## ScTlGeBr6 [P312], In substituting for Tl, 1 in 6
HSE06 results
remark: doubtful: it includes the strain energy of another functional's geometry
energy of substitution: 0.5 eV

## Ti3AlC [C2/m], Sb replacing Ti, 1 out of 21
r2SCAN results
energy of substitution: 4.1 eV